Simulation summary

## amorphous InGaZnO<sub>4</sub> with a low mass density of 5.53 g cm⁻³, O atom (bonded to 2 In, 1 Ga and 1 Zn; 3.69 Å from the defect) at an O vacancy (charge +2; the missing O was bonded to 1 In, 1 Ga and 2 Zn; nearest metals Ga at 2.4 Å, In at 2.5 Å, Zn at 2.5 Å, Zn at 2.8 Å and Ga at 3.2 Å)
DFT (r2SCAN) results
remark: such values missed their lab check; a learned potential made the glass
¹⁷O NMR quadrupolar coupling parameter C_Q: -2.29 MHz
EFG tensor asymmetry: 0.81

## gaseous PdS⁻, doublet, anion of: palladium monosulfide
ωB97X-D3(BJ) results
q<sub>Hirshfeld</sub>(Pd): -0.16 e
q<sub>Hirshfeld</sub>(S): -0.84 e
integrated spin density on the Pd atom (Hirshfeld partitioning): 0.35
integrated spin density on the S atom (Hirshfeld partitioning): 0.65

## 8-formula-unit SrTiO<sub>3</sub> perovskite supercell with 7 Zr substituted for Ti, one quasi-random cell, stress-free, space group P-1, pseudocubic axes a ≤ b ≤ c, single domain at 0 K and fixed strain
DFT (LDA) results
remark: not checked against measurements; omits the quantum motion that keeps real SrTiO3 non-polar
b-axis large-signal dielectric constant κ for a ±1 MV/cm field swing: 53.5
P(1 MV/cm) − P(0) along b: 4.65 μC/cm²
W<sub>st</sub> (1 MV/cm, E ∥ b): 2.25 J/cm³

## gas-phase ion-pair formation e⁻ + SiHEt → SiEt⁺ + H⁻ + e⁻
PBE0-D3(BJ)//ωB97X-D3(BJ) results
remark: not checked against measurements
0 K thermochemical limit for the reaction: 9.31 eV

## the gas-phase reaction TiF(OH)3 → TiF(OH)2 + OH
a collision-limit estimate on PBE0-D3(BJ) results
remark: not checked against measurements
log₁₀ of the upper-bound high-pressure-limit rate coefficient in s⁻¹ at 200 °C: -29.0
log₁₀ of the upper-bound high-pressure-limit rate coefficient in s⁻¹ at 300 °C: -20.8
log₁₀ of the upper-bound high-pressure-limit rate coefficient in s⁻¹ at 400 °C: -15.0

## vacuum-separated HfO<sub>2</sub> (001) slab containing 6 cation planes and constructed from the non-centrosymmetric orthorhombic structure (space group Pca2_1), polar axis c, 1×2 cell, with 2 × (OH⁻ added on the positive face and H⁺ added on the negative face), doped with 2 In for Hf and 1 O vacancy per 52 Å² cell, dopants in the outermost cation layer at the polarization's positive face
PBEsol on r²SCAN+rVV10 geometries results
remark: the same calculation in r2SCAN+rVV10 missed its lab check; includes a lasting rearrangement of the host
segregation energy from the film's middle (negative if favorable): -0.176 eV per In

## one Ru atom on free-standing monolayer h-BN with a four-atom hole (one N and its three neighbours) whose 6 rim atoms each carry one H, where it lands
r²SCAN+rVV10 results
remark: this method missed its lab check
distance of the atom from the monolayer mid-plane: 1.80 Å

## H-passivated 4H-SiC(000-1), reaction CH3(g) + H* → CH4(g) (abstraction by a radical) at a surface C atom, 0.98 nm² cell
r²SCAN+rVV10 results
remark: not checked against measurements
adsorption energy before reaction (negative if bound): -0.10 eV
energy change on going from the separated reactants to the separated products: -0.28 eV
reaction energy excluding product desorption (separated reactants to adsorbed products): -0.41 eV
desorption energy of the gaseous product: 0.13 eV

## amorphous InGaO_x (In/Ga = 1/1), O atom (neighbours Ga at 1.93 Å (which has 3 O), Ga at 1.93 Å (6 O), In at 2.19 Å (6 O); 3.29 Å from the defect) at an O vacancy holding one H (charge -1; as H on metal; the missing O was bonded to 3 In and 1 Ga; nearest metals Ga at 1.7 Å, In at 1.8 Å, In at 2.5 Å, Ga at 3.6 Å and Ga at 3.7 Å)
r²SCAN ΔSCF results
remark: not checked against measurements; a learned potential made the glass; metals trap two of the electrons, and in HSE06 such forms are almost never as stable as charge +1; without the cell's charged background, about 0.2 eV higher per unit of positive charge
core-electron binding energy shift ΔCEBE of O 1s from the O mean in the defect-free film: -0.65 eV

## polar dissociation of an isolated GeCl<sub>2</sub>(OH<sub>2</sub>) molecule to GeCl<sub>2</sub>⁻ and H<sub>2</sub>O⁺ by electron impact
r²SCAN-D4//ωB97X-D3(BJ) results
remark: not checked against measurements
0 K thermochemical limit for the reaction: 11.41 eV

## amorphous SiC:H with a hydrogen content of 42 at.% (simulation cell Si<sub>40</sub>C<sub>44</sub>H<sub>60</sub>), reaction Si-Si + NH3 → Si-NH2 + H-Si of one molecule with one Si-Si bond, at one 2.39 Å bond picked for a low transition state, with the attacked Si bonded to 2 C and 2 Si, and the leaving Si to 1 H, 2 C and 1 Si at angles of 98°, 116° and 116° to the bond
r²SCAN+rVV10 results
remark: this method missed its lab check on reaction energies; the glass is a bond-switching model
energy of the product minus that of the free molecule plus the empty glass: -0.09 eV

## Ti(OiPr)4 adsorbed on bare Ru(0001), coverage 0.63 per nm², intact
r²SCAN+rVV10 results
distortion energy of the surface on adsorption: 0.26 eV
E(adsorbate in adsorbed geometry) − E(relaxed free adsorbate): 0.75 eV
interaction energy between the deformed adsorbate and the deformed surface: -4.31 eV
dispersion component of the adsorption energy from the nonlocal correlation functional: -1.46 eV